- CH4N2S (Pmc21), at 4 GPa: HSE06+D3 theoretical min. direct gap 4.331 eV
- hexagonal Ba₂CuLiP₂ (P6̄m2): PBEsol (remark: doubtful: the gap is so narrow that the bands may be inverted) hole effective mass (harmonic mean over directions) 0.198 mₑ
- rhombohedral BiLu₂Sb (R3̄m): PBEsol bulk modulus B 64 GPa
- tetragonal AgAl₂AsSe₂ (I4̄m2): PET-OMat-S (machine-learned potential) V/N 24.8 Å^3/atom